Within ωB97X-D3(BJ), gaseous HfH3(SH)⁺ (doublet, rearranged, cation of: trihydrido(sulfanyl)hafnium) is found to have a shortest Hf-H distance of 1.794 Å and a Hf-S distance of 2.323 Å.